Computed values

SrCaCoN2 in C2/m was studied in DFT (r2SCAN), where its Ca quadrupolar coupling constant C_Q (absolute value) equals 3.95 MHz, its max. NQR freq. (Ca) equals 0.833 MHz, its Co-site V_zz equals -2.73 ×10²¹ V/m², its quadrupole asymmetry parameter for cobalt equals 0.58, its Co quadrupolar coupling constant C_Q (absolute value) equals 27.7 MHz and its max. NQR freq. (Co) equals 5.74 MHz. Within DFT (r2SCAN), La2RuZn3 in R-3m is found to have a La-site V_zz of -2.17 ×10²¹ V/m², a quadrupole asymmetry parameter for lanthanum of 0.00, a La quadrupolar coupling constant C_Q (absolute value) of 10.8 MHz, a max. NQR freq. (La) of 2.31 MHz, a Ru-site V_zz of 0.27 ×10²¹ V/m² and a quadrupole asymmetry parameter for ruthenium of 0.00.